{"formula": "gaseous Rh(CO)(N2)", "case": "name: carbonyl(dinitrogen)rhodium", "xc": "G0W0@ωB97X-D3(BJ)//ωB97X-D3(BJ)", "remark": "not checked against measurements", "binding energy of occupied level 1 counted down from the HOMO, degenerate levels counted once [eV]": 7.4, "binding energy of occupied level 2 counted down from the HOMO, degenerate levels counted once [eV]": 8.1, "binding energy of occupied level 3 counted down from the HOMO, degenerate levels counted once [eV]": 8.9, "binding energy of occupied level 4 counted down from the HOMO, degenerate levels counted once [eV]": 9.2, "binding energy of occupied level 5 counted down from the HOMO, degenerate levels counted once [eV]": 9.5, "binding energy of occupied level 6 counted down from the HOMO, degenerate levels counted once [eV]": 9.9}
{"formula": "dangling bond of Si3≡Si• type near the Si(001)/HfSiO4 interface", "case": "0.6 Å into the Si from interface 1, the upper (001) face of Si against HfSiO4, total charge 0, reaction: Si• + H2S → Si-SH + H", "xc": "HSE06 + transition-state theory with a kT/h prefactor", "remark": "one path at one site in one model; a route with other bond changes is lower; the released atom ends up bonded, not free; an end point may not be fully relaxed; more than one step, with one saddle converged; not checked against measurements", "log10(k_reverse [s⁻¹]) at 125 °C, incl. ZPE": 9.5, "log10(k_reverse [s⁻¹]) at 400 °C, incl. ZPE": 11.1}
{"formula": "diamond-cubic germanium", "sg": "Fd-3m, cubic", "case": "sulfur-vacancy complex (VGe–SGe), at the measured lattice, charge +1, spin 1/2, about Cs symmetry, nucleus: Ge with 4 Ge at 2.44 to 2.47 Å, 4.19 Å from the atom with the most spin, mean of 2 alike", "xc": "HSE06 hybrid DFT", "remark": "probably depends on the cell's size; sensitive to the k-mesh; rough, as it's sensitive to the k-mesh; the isotropic part lacks core polarization", "⁷³Ge isotropic HF parameter a [MHz]": -6.26, "⁷³Ge axial hyperfine parameter b (defined by A∥ = a + 2b) [MHz]": -2.46}
{"formula": "β-Si3N4(0001) surface terminated with 6.0 NH2 and 6.0 NH per nm²", "case": "band of the antisymmetric C-H stretch of CH3 bonded to C (2 modes per cell) at the reacting site after the step N-Hf(NH2)(NEtMe)2* + NH3 → N-Hf(NH2)2(NEtMe)* + HNEtMe (earlier: Hf(NEtMe)4 binds at N-H and loses NEtMe as HNEtMe, then NH3 replaces the grafted group's NEtMe with NH2, releasing HNEtMe), supercell cross-section 1.5 nm²", "xc": "DFT (PBEsol)", "remark": "the product may have lower forms", "⟨d⟩ of the stretching bonds [Å]": 1.104}
{"formula": "(0001) face of α-quartz SiO2, 9.7 geminal silanols per nm², modified by replacing OH with Cl (0.7 per nm²)", "case": "recoil ejection of SiCl(OH) from the surface, outward-normal kick to SiCl(OH) (2× Si-O surface bonds, Si at −1.60 Å relative to the highest atom), 1.44 nm² cell area, 0 K, one trajectory, 21.83 eV recoil, fragment comprising the kicked atoms and ligands that remained bound to them, less any that dissociated", "xc": "r2SCAN molecular dynamics", "inward force on the departing fragment at 91.42 fs [eV/Å]": 1.26}
{"formula": "α-Al2O3", "sg": "R-3c", "case": "Mg on Al's site next to Zr on Al's site, charge -1, spin 1/2, about C1 symmetry, nucleus: Mg with 6 O at 1.92 to 2.13 Å, part of the defect, 2.83 Å from the atom with the most spin", "xc": "DD-PBE0 on HSE06 geometries", "remark": "the isotropic part lacks core polarization", "isotropic HFCC of magnesium-25 [MHz]": 0.18, "²⁵Mg axial hyperfine parameter b (A∥ = a + 2b) [MHz]": -0.21}
{"formula": "monoclinic zirconia", "sg": "P21/c, monoclinic", "case": "titanium–fluorine complex (TiZr–FO), minimum-energy configuration at every charge state", "xc": "HSE06 hybrid DFT", "remark": "not checked against measurements", "(0/−) thermodynamic transition level above the valence band edge [eV]": 4.86, "shift per unit pressure of the (0/-1) defect level measured from the valence band edge, ET − EV [meV/GPa]": 23, "pressure coefficient of EC − ε(0/-1) [meV/GPa]": -26}
{"formula": "rutile titanium dioxide", "case": "gallium–aluminum complex (GaTi–AlTi), charge -1, spin 1/2, about C1 symmetry, nucleus: Ga with 6 O at 1.94 to 2.06 Å, part of the defect, 2.06 Å from the atom with the most spin", "xc": "HSE06 hybrid DFT", "remark": "this charge is never the stable one; the isotropic part lacks core polarization", "smallest-magnitude principal value of the ⁶⁹Ga hyperfine tensor [MHz]": -50.3, "middle principal value of A(⁶⁹Ga) by magnitude [MHz]": -50.7, "gallium-69 hyperfine parameter along the principal axis of strongest coupling [MHz]": -53.0}
{"formula": "amorphous ternary oxide containing indium and zinc in a mole ratio of 5 to 1", "case": "O atom (bonded to 3 In and 1 Zn; 3.12 Å from the defect) at an O vacancy (charge 0; the missing O was bonded to 4 In; nearest metals In at 1.9 Å, In at 2.3 Å, In at 2.5 Å, In at 2.7 Å and Zn at 3.1 Å)", "xc": "LAK on r2SCAN geometries", "remark": "such values missed their lab check; a learned potential made the glass; it may ionize in a larger cell", "NQCC C_Q for ¹⁷O [MHz]": 3.55}
{"formula": "silicon", "sg": "Fd-3m, cubic", "case": "interstitial Pd in the core of the full 60° dislocation, Burgers vector 1/2⟨110⟩, line along ⟨110⟩, glide plane (111), core structure: glide set, with a 5/7 ring and its core atoms paired along the line, one defect per 15.4 Å of line", "xc": "r2SCAN meta-GGA", "Pd nearest-neighbour distance at the dislocation core (q = 0) [Å]": 2.33, "net atomic charge of Pd at the dislocation core from Löwdin population analysis, charge state 0 [e]": 0.33, "distance from the dislocation core center to the most stable site, q = 0 [Å]": 1.7, "excess Voronoi volume of its most stable site in the clean dislocation core, for charge state 0 [%]": 3.6}
{"formula": "clean (111) surface of platinum", "case": "O atom (bonded to C, and to Pt of the surface; accepting an H bond from O) of intact adsorbed hexafluoroacetylacetone (enol), adsorption density 0.94 nm⁻²", "xc": "r2SCAN ΔSCF on r2SCAN+rVV10 geometries", "remark": "its lab check passed, but had no case like this", "O 1s binding energy (referenced to the Fermi level, calibrated to one measured line) [eV]": 530.22}
{"formula": "amorphous ternary oxide containing gallium and zinc in a mole ratio of 1 to 1", "case": "O atom (bonded to 2 Ga and 1 Zn; 2.04 Å from the defect) at an O vacancy (charge 0; the missing O was bonded to 2 Ga and 2 Zn; nearest metals Ga at 1.2 Å, Ga at 1.6 Å, Zn at 2.4 Å, Zn at 2.4 Å and Zn at 3.4 Å)", "xc": "LAK on r2SCAN geometries", "remark": "such values missed their lab check; a learned potential made the glass", "NQCC C_Q for ¹⁷O [MHz]": 5.09}
{"formula": "Si0.5Ge0.5(100)-(2×1):H surface (initially one H per dimer atom) with HCl added at a coverage of 2.4 nm⁻²", "case": "recoil ejection of Cl from the surface, PKA: outermost Cl with 1 Cl–Si bond to the surface, direction: outward normal, cell: 1.22 nm², temperature: 0 K", "xc": "r2SCAN meta-GGA", "remark": "not checked against measurements", "single-point removal energy of neutral Cl with no geometry optimization [eV]": 4.44}
{"formula": "amorphous ternary oxide containing indium and gallium in a mole ratio of 1 to 2", "case": "Ga atom (bonded to 4 O at 1.83 to 1.88 Å) (the lower in coupling of 2 such), defect-free, melt-quenched sample 3", "xc": "r2SCAN meta-GGA", "remark": "such values missed their lab check; a learned potential made the glass", "C_Q (e²qQ/h) of ⁷¹Ga [MHz]": -10.9, "asymmetry parameter of the nuclear quadrupole interaction": 0.57}
{"formula": "loss of H⁺ and H2O from the neutral complex [Pb(SO4)(H2O)3] to form [Pb(SO4)(OH)(H2O)]⁻ in water", "case": "ligand, in any protonation state: sulfate", "xc": "ωB97M-V/SMD//B3LYP-D4 with no outer waters and a literature proton hydration energy", "remark": "this method missed its lab check; the method's mean absolute error on like measurements is 4.1 log units", "pK_a at 25 °C": 7.4, "standard reaction Gibbs energy at 25 °C [kJ mol⁻¹]": 42.0}
{"formula": "gaseous B(CH2Ph)Cl2", "case": "name: (benzyl)dichloroborane", "xc": "CCSD(T)//ωB97X-D3(BJ)", "VIE [eV]": 9.07, "adiabatic ionization potential [eV]": 8.79}
{"formula": "elementary step AlH2* → AlH* + H* on the Al/Cu-terminated θ-CuAl2(101) surface", "xc": "rev-vdW-DF2", "remark": "this method missed its lab check", "forward barrier Ea,fwd, referenced to the adsorbed reactant [eV]": 0.32}
{"formula": "wurtzite aluminum nitride", "sg": "P63mc, hexagonal", "case": "vacancy–zinc complex (VN–ZnAl), charge -1, spin 1/2, about Cs symmetry, nucleus: N with 4 Al at 1.87 to 1.91 Å, 4.84 Å from the atom with the most spin, mean of 2 alike", "xc": "r2SCAN on HSE06 geometries", "¹⁴N nuclear quadrupole coupling constant [MHz]": 0.15, "Voronoi spin population of the atom [electrons]": 0.041}
{"formula": "hydroxylated monoclinic HfO2(-111), with 2.3 terminal OH, 2.3 bridging OH and 2.3 H2O per nm²", "case": "C atom (bonded to O and 2 C; one of 2 alike) of intact adsorbed acetylacetone (enol), coverage 0.76 per nm²", "xc": "PBEsol ΔSCF on r2SCAN+rVV10 geometries", "remark": "not checked against measurements; at best metastable, as a reacted form is lower; less sure, as electrons probably drifted into a level that the hole pulls down", "ΔEB C 1s vs. gas-phase Hacac C bonded to O and 2 C (C–O 1.25 Å, C–C 1.43–1.50 Å) [eV]": -0.18}
{"formula": "transition state in the aqueous cleavage of the Si-F bond of Si(SiH3)3-F (a cluster model of silicon after a halogen's etch) by water", "case": "1 further explicit water, in pure water, direct path with no adduct; at this point: Si-O forms, Si-F breaks and 2 H transfers", "xc": "ωB97M-V/SMD//B3LYP-D4", "Wiberg bond index of the Si–F bond to the leaving group": 0.28, "IAO-derived charge of the silicon center [e]": 0.68, "IAO partial charge of the leaving fluorine atom [e]": -0.66, "Wiberg bond index (WBI) for the incipient Si–O bond": 0.61}
{"formula": "GaN", "sg": "P63mc", "case": "interstitial Ni at the threading edge (a-type) dislocation, Burgers vector 1/3⟨11-20⟩, line along [0001], glide plane (1-100), core structure: 8 ring, one defect per 10.4 Å of line", "xc": "HSE06 on r2SCAN geometries", "remark": "not checked against measurements", "bulk defect level (+1/0) above Ev [eV]": 2.35}
{"formula": "atomic H on Si-terminated Mo3Si(110) with 11.8 Si per nm² preadsorbed", "case": "cell cross-section 1.35 nm^2", "xc": "rev-vdW-DF2", "remark": "this method missed its lab check on clean surfaces; the surface itself rearranges", "ΔEf (vs. H2(g)) [eV]": -0.33, "adsorption energy relative to that on the clean surface (positive = destabilized) [eV]": -0.24}
{"formula": "amorphous In-Ga-Zn-O (In:Ga:Zn = 5:1:6)", "case": "Zn atom (bonded to 4 O; 3.13 Å from the defect) at interstitial H (charge +1; as a hydroxyl; nearest metals Zn at 2.4 Å, In at 2.5 Å, In at 2.6 Å, In at 2.7 Å and In at 3.0 Å)", "xc": "r2SCAN meta-GGA", "remark": "not checked against measurements; a learned potential made the glass; the structure isn't a minimum in HSE06; without the cell's charged background, about 0.2 eV higher per unit of positive charge; with the core hole its sign may differ", "Zn 1s binding energy shift in the initial-state approximation, relative to the Zn mean in the pristine film [eV]": 0.35, "initial-state Zn 1s core-level shift (CLS) from the same atom's binding energy in the pristine structure [eV]": 0.12}
{"formula": "gas-phase protolysis WHCp2Cl + HCl → WCp2Cl2 + H2", "xc": "transition-state theory with Eckart tunneling on PBE0-D3(BJ)//ωB97X-D3(BJ)", "remark": "the same calculation in ωB97M-V missed its lab check on rates", "log10(k∞/cm³ molecule⁻¹ s⁻¹) at 100 °C": -32.9, "log10(k∞/cm³ molecule⁻¹ s⁻¹) at 200 °C": -28.6, "log10(k∞/cm³ molecule⁻¹ s⁻¹) at 300 °C": -25.8, "log10(k∞/cm³ molecule⁻¹ s⁻¹) at 400 °C": -23.8}
{"formula": "Cu2Al3", "sg": "P-3m1", "case": "free-standing 1.84 nm thick (10-10) film, 16 atomic layers, both faces Al-terminated", "xc": "r2SCAN meta-GGA", "relaxed interlayer spacing d_1,2 (layers numbered from the top) [Å]": 1.183, "relaxed interlayer spacing d_2,3 (layers numbered from the top) [Å]": 1.215, "relaxed interlayer spacing d_3,4 (layers numbered from the top) [Å]": 1.209}
{"formula": "metal-insulator-metal stack (amorphous Al2O3, W(110) electrodes, O excess of 6.2 atoms/nm²)", "case": "W atom (bonded to 2 O at 2.02 to 2.10 Å and 7 W at 2.67 to 3.20 Å; bonded to the added O; in the electrode's outer plane) at interstitial O (1.3 Å outside the electrode's outer plane) in a stack", "xc": "LAK ΔSCF on r2SCAN geometries", "remark": "atoms' shifts narrowly missed their lab check; one small model of the interface; the stack has a lower, rebuilt form", "W 4f7/2 BE (vs. EF, calibrated to one measured line) [eV]": 31.57, "W 4f binding energy shift with respect to the average peak position within the electrode without the defect [eV]": 0.38}
{"formula": "amorphous Al2O3 on bixbyite In2O3(001)", "case": "In atom (bonded to 5 O at 2.14 to 2.33 Å and 1 In at 2.88 Å; 3.9 Å from the defect's centre; 1.3 Å into the bixbyite In2O3 from the interface) at an O vacancy with 2 N in place of 2 O beside it (charge +4; 0.9 Å into the amorphous Al2O3 from the interface) in a stack", "xc": "HSE06 hybrid DFT", "remark": "one small model of the interface; includes a wider rearrangement of the stack; atoms move off their sites", "q_IAO(In) in the ground state [e]": 1.03}
{"formula": "oxygen vacancy (V_O) in amorphous InGaZnO4 quenched at 270 K/ps", "case": "structure 3, 168 atoms per cell", "xc": "HISS + transition-state theory with r2SCAN prefactors", "remark": "a learned potential made the glass; not checked against measurements; corrected for the glass's own relaxation", "lg(D0 / cm² s⁻¹), charge state +2, Arrhenius fit over 100–400 °C": -0.9}
{"formula": "titanium nitride", "sg": "Fm-3m, cubic", "case": "In impurity, chemical-potential range limited by precipitation of the pure elements or by vacancies forming spontaneously, without other compounds as competing phases", "xc": "RPBE on r2SCAN geometries", "remark": "the same calculation in r2SCAN missed its lab check; this route is in doubt", "activation energy for N-vacancy-mediated diffusion at equilibrium under Ti-rich conditions, referenced to the most stable site [eV]": 6.05, "Q (V_N mechanism, equilibrium, N-rich, from the most stable site) [eV]": 11.34}
{"formula": "AlI3 adsorbed on Al/Sc-terminated Al3Sc(111) precovered with 2.5 (MeCp) per nm²", "case": "2.03 nm² cell", "xc": "r2SCAN+rVV10//rev-vdW-DF2", "remark": "the same calculation in rev-vdW-DF2 missed its lab check on clean surfaces; the surface itself rearranges; it may split as it lands; may include a further rebuilding of the surface; the clean surface's cell may differ in width", "adsorption energy relative to that on the clean surface (positive = destabilized) [eV]": 0.86}
{"formula": "amorphous In-Ga-Zn-O (In:Ga:Zn = 2:3:1)", "case": "O atom (bonded to 2 Ga and 1 Zn; 2.74 Å from the defect) at an O vacancy holding one H (charge -1; as H on metal; the missing O was bonded to 3 In; nearest metals In at 1.8 Å, In at 2.3 Å, In at 2.5 Å, Zn at 2.9 Å and Ga at 3.0 Å)", "xc": "r2SCAN meta-GGA", "remark": "such values missed their lab check; a learned potential made the glass; metals trap two of the electrons, and in HSE06 such forms are almost never as stable as charge +1", "NQCC C_Q for ¹⁷O [MHz]": 4.68, "asymmetry parameter of the nuclear quadrupole interaction": 0.50}
{"formula": "β-Ga2O3", "sg": "C2/m", "case": "Si on Ga's site next to Zn on Ga's site, charge +1, spin 1/2, on the Ga site with 4 O at a mean 1.84 Å and the Ga site with 4 O at a mean 1.84 Å, about C1 symmetry, nucleus: Ga with 4 O at 1.82 to 1.87 Å, 3.25 Å from the atom with the most spin", "xc": "PBEsol on HSE06 geometries", "remark": "the sign means little, as η is near 1", "e²qQ/h for ⁶⁹Ga [MHz]": 18.9}